Al2B4N3P3 in Cm by DFT (PBEsol) -> ΔEf -0.52 eV per atom